{"compound": "AuLaO (11-20) surface", "space_group": "R-3m", "system": "film thickness 8.1 Å", "method": "PBEsol", "theoretical lowest direct band-gap energy E_dir [eV]": 1.095}
{"compound": "MnZn3La2Ge4", "space_group": "P-4m2", "system": "neutral Mn self-interstitial (Mn_i), 30-atom cell, chemical potentials of the pure elements", "method": "r2SCAN", "E_form [eV]": 2.24}
{"compound": "PdCoGe4", "space_group": "R-3m", "method": "PBEsol", "density of states within about 0.4 eV of the Fermi energy [states/eV per atom]": 0.379}
{"compound": "TaLa2KO6", "space_group": "R3", "system": "Sr-on-K substitution (Sr_K), 1/4 substitution", "method": "SOGGA", "theoretical maximum bandgap in the neighbourhood of the Fermi energy [eV]": 3.175, "theoretical HOMO-LUMO energy gap ΔEHL [eV]": 0.098}
{"compound": "ordered PdGe0.5Si0.5", "space_group": "P4mm", "system": "Ag-on-Pd substitution (Ag_Pd) (10-fold site), 1/16 substitution", "method": "r2SCAN", "a-axis length [Å]": 3.449, "cell length c [Å]": 5.076, "average distance from the impurity site to the 10 nearest atoms [Å]": 2.768, "change in cell volume per atom [%]": 0.931}
{"compound": "NiMo3B3", "space_group": "Cmcm", "system": "Ta-on-Mo substitution (Ta_Mo) (15-fold site), 1/18 substitution", "method": "r2SCAN+rVV10", "density of states within about 0.4 eV of the Fermi energy [states/eV per atom]": 0.353}
{"compound": "ordered Sc3Hf0.5Zr0.5", "space_group": "Pmm2", "method": "PBEsol", "density of states within about 0.4 eV of the Fermi energy [states/eV per atom]": 1.494, "VRH shear modulus G [GPa]": 38.90, "Young's modulus E in the Hill approximation [GPa]": 98.09, "highest Γ-point phonon frequency of the simulation cell [cm⁻¹]": 216.4, "ΔH_mix relative to Sc3Zr (Pmmn) and Sc3Hf (Pmmn) [meV/atom]": 0.411, "Poisson's ratio (Hill)": 0.261}
{"compound": "ordered Hf0.5Ti0.5N", "space_group": "P63/mmc", "system": "neutral N self-interstitial (N_i), 32-atom supercell", "method": "LAK", "density of states within about 0.4 eV of the Fermi energy [states/eV per atom]": 0.148}
{"compound": "AgNiMg2", "space_group": "Fm-3m", "method": "PET-OMat-S (machine-learned potential)", "VRH shear modulus G [GPa]": 27.85, "Young's modulus E in the Hill approximation [GPa]": 74.33, "C11 [GPa]": 89.44, "C12 [GPa]": 67.59, "C44 [GPa]": 51.08, "Poisson's ratio (Hill)": 0.335}
{"compound": "FeLaF6 (001) surface", "space_group": "Fm-3m", "system": "film thickness 8.5 Å", "method": "HSE06", "theoretical E_gap [eV]": 4.92}
{"compound": "RhNb", "space_group": "Pmma", "system": "Cu-on-Rh substitution (Cu_Rh) (site 1 of 2), 1/12 substitution", "method": "r2SCAN", "substitution energy E_sub [eV]": 1.13}
{"compound": "Zn5Mg2O7", "space_group": "R-3m", "system": "Al-on-Zn substitution (Al_Zn) (site 2 of 3), x_Al = 20%", "method": "TPSS", "remark": "doubtful", "total magnetic moment per cell [Bohr magnetons]": 0.100, "maximum site-projected spin moment [Bohr magnetons]": 0.031}
{"compound": "ullmannite-type BiIrSe", "method": "PET-MAD-S 1.6 (machine-learned potential)", "formation energy [eV/atom]": -0.32}
{"compound": "Ga2Ir2Ta2Zr (10-11) surface", "space_group": "R-3m", "system": "film thickness 3.7 Å", "method": "HSE06", "theoretical E_gap [eV]": 0.00}
{"compound": "Sn3Cu2 (0001) surface", "space_group": "R-3c", "system": "film thickness 7.9 Å", "method": "HISS", "remark": "doubtful", "density of states within about 0.2 eV of the Fermi energy [states/eV per atom]": 0.500}
{"compound": "GaZnSc2", "space_group": "P4/mmm", "system": "Al-on-Ga substitution (Al_Ga), 1/8 substitution", "method": "HSE06", "remark": "doubtful: it includes the strain energy of another functional's geometry", "substitution energy E_sub [eV]": 0.33}
{"compound": "Ga2AgAsTe2", "space_group": "I-4m2", "method": "PET-OMAD-S+D3(BJ) (machine-learned potential)", "bulk modulus B [GPa]": 57}
{"compound": "Hg6Cd3ZnS2Te8", "space_group": "Cm", "method": "PET-OMat-S (machine-learned potential)", "formation energy [eV/atom]": -0.29}
{"compound": "Sn2Au3Sb", "space_group": "C2/c", "method": "PBEsol", "volume per atom [Å³ per atom]": 24.7}
{"compound": "Sn2Ge5C", "space_group": "Pm", "system": "neutral Sn self-interstitial (Sn_i), 32-atom cell, chemical potentials of the pure elements", "method": "LDA", "remark": "doubtful: it includes the strain energy of another functional's geometry", "E_form [eV]": 1.76}
{"compound": "VZr2Te6", "space_group": "C2/m", "method": "rVV10", "volume per atom [Å³ per atom]": 29.9}
{"compound": "GaAuZr (11-20) surface", "space_group": "P63mc", "system": "film thickness 4.4 Å", "method": "r2SCAN", "WF [eV]": 4.50}
{"compound": "Cd3ZnS2Te2", "space_group": "P3m1", "method": "Stillinger-Weber (force field)", "bulk modulus B [GPa]": 54}
{"compound": "Hf2TiS2Se4", "space_group": "P-3m1", "system": "V substituting for Hf, 1 in 8", "method": "PET-OMat-S (machine-learned potential)", "remark": "doubtful: it includes the strain energy of another functional's geometry", "substitution energy E_sub [eV]": 2.24}